Simulation summary

crystal & symmetry & system & method & remark & result \\
\hline
MgCdZn8O10 & P3m1 & +2% uniaxial strain along [1-100], other dimensions held & PBEsol & - & average nearest-neighbor distance ⟨d_NN⟩ 1.994 Å; min. O–1NN distance 1.962 Å; longest O bond length in the first coordination shell 2.231 Å \\
Ba₃HfZr₂O₉ (barium hafnium zirconium oxide) & Cmm2, no. 35 & on the lattice of Ba3HfTi2O9 & PBEsol & - & average nearest-neighbor distance ⟨d_NN⟩ 2.179 Å; mean Zr-site bond distance (CN = 5) 2.021 Å \\
Ti₂CoNi₃Si₆ (titanium cobalt nickel silicide) & Amm2, no. 38 & +3% uniaxial strain along [001], other dimensions held & PBEsol & - & average nearest-neighbor distance ⟨d_NN⟩ 2.357 Å; min. Ni–1NN distance 2.352 Å; longest Ni bond length in the first coordination shell 2.491 Å \\
Al₄ZrC₄ (aluminum zirconium carbide) & P3̄m1, no. 164 & +1.5% shear strain between [11-20] and [0001] & r2SCAN & - & average nearest-neighbor distance ⟨d_NN⟩ 2.037 Å; min. C–1NN distance 1.916 Å; longest C bond length in the first coordination shell 2.391 Å \\
InCr₂FeO₄F₄ & - & nanosheet & PBE & not the ground state & average nearest-neighbor distance ⟨d_NN⟩ 2.009 Å; z_max − z_min of the atomic positions 4.445 Å; a-axis length 3.949 Å; lattice constant b 6.207 Å; mean F-site bond distance (CN = 2) 2.013 Å \\
TaW₂Nb₂ intermetallic & I4/mmm, no. 139 & on the lattice of TaW2Mo2 & PBE & - & average nearest-neighbor distance ⟨d_NN⟩ 2.752 Å; mean Nb-site bond distance (CN = 8) 2.781 Å \\
MnCoNi₂ intermetallic & Pmmm, no. 47 & -2.4% biaxial strain in the (001) plane, other dimensions held & PBEsol & not the ground state & average nearest-neighbor distance ⟨d_NN⟩ 2.410 Å; longest Ni bond length in the first coordination shell 2.511 Å \\
VSe₂ (vanadium selenide) & - & nanosheet, -0.5% uniaxial strain along a shortest lattice vector & PBEsol & not the ground state & average nearest-neighbor distance ⟨d_NN⟩ 2.460 Å; z_max − z_min of the atomic positions 3.173 Å; min. V–1NN distance 2.460 Å; longest V bond length in the first coordination shell 2.463 Å; in-plane transverse strain 0.074 % \\
TiWO₅ (titanium tungsten oxide) & Amm2, no. 38 & -4.5% biaxial strain in the (100) plane, other dimensions held & PBE & - & average nearest-neighbor distance ⟨d_NN⟩ 1.848 Å; min. W–1NN distance 1.775 Å; longest W bond length in the first coordination shell 1.997 Å \\
Ta₄MnS₈ (tantalum manganese sulfide) & P6₃/mmc, no. 194 & +1.5% shear strain between [1-100] and [11-20] & PBEsol & not the ground state & average nearest-neighbor distance ⟨d_NN⟩ 2.415 Å; min. S–1NN distance 2.385 Å; longest S bond length in the first coordination shell 2.480 Å \\
Ag₄Br₃Cl & Pm3̄m, no. 221 & on the lattice of Na4Br3Cl & PBE & - & average nearest-neighbor distance ⟨d_NN⟩ 2.983 Å; mean Ag-site bond distance (CN = 6) 2.983 Å \\
Mg₂CdZn₂O₅ (magnesium cadmium zinc oxide) & R3m, no. 160 & +2% uniaxial strain along [11-20], other dimensions held & PBE & - & average nearest-neighbor distance ⟨d_NN⟩ 2.017 Å; min. Cd–1NN distance 2.184 Å; longest Cd bond length in the first coordination shell 2.248 Å \\
Na6O2BrI & P4/mmm & +1% biaxial strain in the (100) plane, other dimensions held & PBE & - & average nearest-neighbor distance ⟨d_NN⟩ 2.536 Å; min. I–1NN distance 3.322 Å; longest I bond length in the first coordination shell 3.386 Å \\
Cu₂SSe & P3m1, no. 156 & +1.5% uniaxial strain along [0001], other dimensions held & PBE & - & average nearest-neighbor distance ⟨d_NN⟩ 2.317 Å; min. S–1NN distance 2.250 Å; longest S bond length in the first coordination shell 2.422 Å \\
TaWC₂ (tantalum tungsten carbide) & C2/m, no. 12 & +1.5% shear strain between [001] and [010] & r2SCAN & - & average nearest-neighbor distance ⟨d_NN⟩ 2.155 Å; min. C–1NN distance 2.099 Å; longest C bond length in the first coordination shell 2.314 Å \\
Nb₄Cr₄CN₃ & Amm2, no. 38 & +4.5% shear strain between [100] and [010] & PBEsol & - & average nearest-neighbor distance ⟨d_NN⟩ 2.032 Å; min. Nb–1NN distance 2.090 Å; longest Nb bond length in the first coordination shell 2.282 Å \\
Cs4BaBr6 & R-3c & +3.6% uniaxial strain along [11-20], other dimensions held & PBE & - & average nearest-neighbor distance ⟨d_NN⟩ 3.410 Å; min. Cs–1NN distance 3.653 Å; longest Cs bond length in the first coordination shell 4.242 Å \\
Ba2HgFeS4 & P4/mmm & +1% biaxial strain in the (110) plane, other dimensions held & PBEsol & - & average nearest-neighbor distance ⟨d_NN⟩ 2.522 Å; min. S–1NN distance 2.282 Å; longest S bond length in the first coordination shell 2.365 Å \\
ZrCo₆Ge₃Si₃ & P6̄m2, no. 187 & +2% biaxial strain in the (0001) plane, other dimensions held & PBEsol & - & average nearest-neighbor distance ⟨d_NN⟩ 2.391 Å; min. Co–1NN distance 2.354 Å; longest Co bond length in the first coordination shell 2.596 Å \\
AlB2N2P & Cm & +1% biaxial strain in the (001) plane, other dimensions held & r²SCAN+D3(BJ) & - & average nearest-neighbor distance ⟨d_NN⟩ 1.622 Å; min. P–1NN distance 1.815 Å; longest P bond length in the first coordination shell 2.041 Å \\
VAsH & Immm, no. 71 & on the lattice of VAsF & PBEsol & - & average nearest-neighbor distance ⟨d_NN⟩ 2.146 Å; mean H-site bond distance (CN = 3) 2.010 Å \\
HfZr₅N₆ (hafnium zirconium nitride) & C2/m, no. 12 & +1.5% biaxial strain in the (010) plane, other dimensions held & r2SCAN & - & average nearest-neighbor distance ⟨d_NN⟩ 2.287 Å; min. Hf–1NN distance 2.260 Å; longest Hf bond length in the first coordination shell 2.275 Å \\
MoReTe4 & - & sheet & PBE & - & average nearest-neighbor distance ⟨d_NN⟩ 2.701 Å; z_max − z_min of the atomic positions 4.030 Å; a-axis length 3.406 Å; lattice constant b 6.263 Å; mean Te-site bond distance (CN = 3) 2.745 Å \\
WCrSb2 & P-6m2 & on the lattice of WMoSb2 & PBE & - & average nearest-neighbor distance ⟨d_NN⟩ 2.743 Å; mean Cr-site bond distance (CN = 6) 2.739 Å \\
Ge₃Si₅ & Amm2, no. 38 & +4.5% biaxial strain in the (001) plane, other dimensions held & r2SCAN & - & average nearest-neighbor distance ⟨d_NN⟩ 2.447 Å; min. Ge–1NN distance 2.458 Å; longest Ge bond length in the first coordination shell 2.480 Å \\
Al₃NiN (aluminum nickel nitride) & Pm3̄m, no. 221 & on the lattice of Fe3NiN & PBEsol & - & average nearest-neighbor distance ⟨d_NN⟩ 2.009 Å; mean Al-site bond distance (CN = 2) 1.856 Å \\
InScN₂ (indium scandium nitride) & P3m1, no. 156 & on the lattice of InGaN2 & PBE & - & average nearest-neighbor distance ⟨d_NN⟩ 2.072 Å; mean Sc-site bond distance (CN = 4) 2.054 Å \\
SnGe3Se3Te & Pm & -4.5% biaxial strain in the (001) plane, other dimensions held & rev-vdW-DF2 & - & average nearest-neighbor distance ⟨d_NN⟩ 2.648 Å; min. Se–1NN distance 2.565 Å; longest Se bond length in the first coordination shell 2.969 Å \\
TaWSe₂Te₂ & P3m1, no. 156 & +1.5% biaxial strain in the (0001) plane, other dimensions held & PBE+D3(BJ) & - & average nearest-neighbor distance ⟨d_NN⟩ 2.655 Å; min. W–1NN distance 2.567 Å; longest W bond length in the first coordination shell 2.728 Å \\
Fe₃Co₂Ni₇ intermetallic & Pmmm, no. 47 & -3% biaxial strain in the (001) plane, other dimensions held & PBE & - & average nearest-neighbor distance ⟨d_NN⟩ 2.434 Å; min. Fe–1NN distance 2.427 Å; longest Fe bond length in the first coordination shell 2.486 Å \\
MgZnO₂ (magnesium zinc oxide) & P3m1, no. 156 & +3.6% uniaxial strain along [0001], other dimensions held & PBE & - & average nearest-neighbor distance ⟨d_NN⟩ 2.017 Å; min. Mg–1NN distance 2.003 Å; longest Mg bond length in the first coordination shell 2.036 Å \\
KCO₂ & Pbam, no. 55 & +4.5% shear strain between [010] and [001] & PBE & - & average nearest-neighbor distance ⟨d_NN⟩ 1.655 Å; min. O–1NN distance 1.264 Å; longest O bond length in the first coordination shell 1.268 Å \\